{"compound": "Ga₂Te₂ClBr", "space_group": "P1̄", "system": "ordered P1̄ structure with 100% unlike-atom pairs", "method": "r2SCAN+D3(BJ)", "ρ [g/cm^3]": 4.412, "average distance from each atom to its closest neighbor [Å]": 2.370}